DFT results

1. ScTi₂N₃ (space group P3̄m1, No. 164): PET-OMAD-S (machine-learned potential) lowest optical phonon at the zone centre (negative if imaginary) 212.6 cm⁻¹
2. Nb₁₁Cr (space group Cmmm, No. 65): PBEsol lowest optical phonon at the zone centre (negative if imaginary) 103.9 cm⁻¹
3. Na₄Co₃IrTe₈ (space group R3̄m, No. 166): PBEsol lowest optical phonon at the zone centre (negative if imaginary) -58.82 cm⁻¹
4. Cu₂SiTe₄ (space group I4̄2m, No. 121): MACE-MPA-0 (machine-learned potential) lowest optical phonon at the zone centre (negative if imaginary) 50.86 cm⁻¹
5. La₂SiBr₂ (space group P3̄m1, No. 164): PET-OMAD-S+D3(BJ) (machine-learned potential) lowest optical phonon at the zone centre (negative if imaginary) 63.86 cm⁻¹
6. HfTiVN₄ (space group Cmc2₁, No. 36): GFN1-xTB (tight binding) (remark: doubtful: it relaxed to a cell whose proportions differ from the given one's by over 8%) lowest optical phonon at the zone centre (negative if imaginary) -75.54 cm⁻¹
7. Co₂Cu₅Ni₅ (space group C2/m, No. 12): EAM (force field) lowest optical phonon at the zone centre (negative if imaginary) 142.7 cm⁻¹
8. Ag₂NiSn (space group P4/nmm, No. 129): PBEsol lowest optical phonon at the zone centre (negative if imaginary) 75.24 cm⁻¹
9. CaMgS₂ (space group Pmmn, No. 59): MACE-MPA-0 (machine-learned potential) lowest optical phonon at the zone centre (negative if imaginary) -34.74 cm⁻¹
10. Y₃ScGa₄ (space group Im3̄m, No. 229): PET-OMAD-S (machine-learned potential) lowest optical phonon at the zone centre (negative if imaginary) 44.72 cm⁻¹
11. USn (space group R3̄m, No. 166), +1.6% strain applied along the [0001] axis: PBEsol lowest optical phonon at the zone centre (negative if imaginary) 56.89 cm⁻¹
12. Pt₁₆ZrBi (space group C2/m, No. 12): PBEsol lowest optical phonon at the zone centre (negative if imaginary) 69.27 cm⁻¹